DFT results

Task: estimate the DFT-PBEsol result for Zn2SeTe (R3m).
Answer: lowest optical-branch frequency at the BZ center (negative for an imaginary mode) 45.92 cm^-1